Calculated properties

formula, symmetry, system, method, vacuum work function [eV]
HfNb2Te6, "C2/m, no. 12", "two-dimensional (2D) nanosheet, 1L", HSE06+D3(BJ), 4.90
C3NbTaTi2, "R3m, no. 160", "(11-20) surface, film thickness 6.2 Å", PBEsol, 3.61